Calculated properties

r²SCAN+SOC predicts that a neutral Ta vacancy (next to 2 Mo and 6 W) in Ta6W5Mo (Immm) (24-atom cell) has a density of states within about 0.4 eV of the Fermi level of 0.825 states/eV per atom.

r²SCAN+rVV10 predicts that neutral Pd_{Ni} in cubic Ni4PdSc (F-43m) (24-atom supercell) has a density of states within about 0.4 eV of the Fermi level of 1.095 states/eV per atom.

hybrid DFT (HSE06) gives neutral V_{Pt} (next to 4 In, 6 Pd and 2 Pt) in monoclinic InPdPt (C2/m) (36-atom supercell) a density of states within about 0.4 eV of the Fermi level of 0.249 states/eV per atom.

r²SCAN-L gives neutral V_{Zn} (site 2 of 2) in tetragonal Zn3Pt12Nb (P4/mmm) (32-atom supercell) a density of states within about 0.4 eV of the Fermi level of 0.733 states/eV per atom.

HISS predicts that Hf2Mo3Si4 (P21/c) has a density of states within about 0.4 eV of the Fermi level of 0.418 states/eV per atom.

hybrid DFT (HSE06) predicts that trigonal Ni2Cu2ScLa (P-3m1) has a density of states within about 0.4 eV of the Fermi level of 0.417 states/eV per atom.

HSE03 gives tetragonal CuAgHf2 (P4mm) a density of states within about 0.4 eV of the Fermi level of 0.443 states/eV per atom.

DFT (LDA) gives Pd2Sn (Pnma) a density of states within about 0.4 eV of the Fermi level of 0.355 states/eV per atom.

hybrid DFT (HSE06) predicts that Au_{Pd} in tetragonal Pd2Ta3 (I4/mmm) (25% Au-doped) has a density of states within about 0.4 eV of the Fermi level of 0.533 states/eV per atom.

r²SCAN+rVV10 gives tetragonal In2AgZr (P4/mmm) a density of states within about 0.4 eV of the Fermi level of 0.360 states/eV per atom.

rSCAN predicts that Ba_{Sr} in hexagonal Hg3Sr (P63/mmc) (25% Ba-doped) has a density of states within about 0.4 eV of the Fermi level of 0.511 states/eV per atom.

hybrid DFT (HSE06) predicts that Sn substituting for Al in Ti2AlC MAX phase (P63/mmc) (5.56% Sn) has a density of states within about 0.4 eV of the Fermi level of 0.274 states/eV per atom.

r²SCAN+D3(BJ) predicts that a neutral S interstitial in NbSnS2Se2 (P-3m1) (24-atom cell) has a density of states within about 0.4 eV of the Fermi level of 0.237 states/eV per atom.

LAK gives neutral V_{Co} in cubic PtCoSi (F-43m) (24-atom supercell) a density of states within about 0.4 eV of the Fermi level of 0.501 states/eV per atom.

r²SCAN+SOC gives a neutral Ga-on-Pt antisite (next to 3 Ca, 2 Ga and 4 Sn) in Ca2Pt2GaSn3 (Cm) (32-atom cell) a density of states within about 0.4 eV of the Fermi level of 0.297 states/eV per atom.

vdW-DF3-opt2 gives a neutral Mo vacancy (site 1 of 6) in TiNbMo14 (Cmmm) (32-atom cell) a density of states within about 0.4 eV of the Fermi level of 0.712 states/eV per atom.

optB88-vdW gives neutral Ir_{i} in hexagonal Ir6YGe3Si (P-6m2) (33-atom supercell) a density of states within about 0.4 eV of the Fermi level of 0.378 states/eV per atom.

EV93 gives neutral Sc_{Ga} in orthorhombic SnGa2Sc5 (Fmmm) (32-atom supercell) a density of states within about 0.4 eV of the Fermi level of 1.123 states/eV per atom.

DFT (r2SCAN) predicts that rhombohedral Ru3SrBa2O9 (R-3m) has a density of states within about 0.4 eV of the Fermi level of 0.586 states/eV per atom.

rev-vdW-DF2 predicts that tetragonal In4AuBa2Ge3 (P-4m2) has a density of states within about 0.4 eV of the Fermi level of 0.417 states/eV per atom.

DFT (PBEsol) gives Ge substituting for Ga (site 3 of 4) in Ga4AlN2P3 (R3m) (1 in 12) (remark: doubtful: it relaxed to a cell whose proportions differ from the given one's by over 8%) a density of states within about 0.4 eV of the Fermi level of 0.096 states/eV per atom.

DFT (r2SCAN) gives Bi substituting for Al in NiAs-type AlAs (P63/mmc) (1 in 18) (remark: doubtful) a density of states within about 0.4 eV of the Fermi level of 0.182 states/eV per atom.

DFT (PBEsol) gives Pb_{Sb} in cubic Ni3Sb (Pm-3n) (sublattice concentration 1/8) a density of states within about 0.4 eV of the Fermi level of 1.232 states/eV per atom.

DFT (r2SCAN) predicts that A15 Mo3Ge has a density of states within about 0.4 eV of the Fermi level of 0.484 states/eV per atom.